Calculated properties

With DFT (LDA), we obtain for a neutral carbon interstitial in Zr3C2 [#167] (30-atom supercell) an average DOS within approximately ±0.4 eV of the Fermi level of 0.519 states/eV per atom.
With DFT-r2SCAN, we obtain for substitutional gallium on the silicon site (next to 4 C) in Si2CGe [#156] (25% Ga doping) an average DOS within approximately ±0.4 eV of the Fermi level of 0.134 states/eV per atom.